Computed values

rock-salt CaS (Fm-3m), on the r2SCAN structure
functional: r2SCAN with independent particles and r2SCAN's gap
electronic permittivity: 4.85

KVO3 (Pbcm)
functional: RPBE
electronic permittivity: 2.92